Computed values

formula; symmetry; case; theory; remark; Fermi-contact hyperfine coupling a for silicon-29 [MHz]; silicon-29 dipolar hyperfine coupling constant (A∥ − A_iso)/2 [MHz]
3C-SiC; F-43m; Cr on Si's site, 3C polytype, charge 0, spin 1, about Td symmetry, nucleus: Si with 4 C at 1.89 Å, 4.36 Å from the atom with the most spin, mean of 6 alike; HSE06; the isotropic part lacks core polarization; -0.47; -0.21
diamond cubic Si; Fd-3m; Ga on Si's site next to interstitial Co, charge 0, spin 1, about C3v symmetry, nucleus: Si with 4 Si at 2.36 to 2.39 Å and 1 Co at 2.75 Å, 2.75 Å from the atom with the most spin, mean of 3 alike; PBEsol on HSE06 geometries; the isotropic part lacks core polarization; -9.02; -1.30